Calculated properties

formula, space group, method, theoretical band gap [eV]
Mg8CuAg2In3, P4/mmm, r²SCAN, 0.00
AgAuGaAlTe4, I-4, HSE06, 1.19
Ca2LaY5Te8, R-3m, r2SCAN+rVV10, 0.00
Hf2Ti4Os5Hg, P4/mmm, PBEsol, 0.00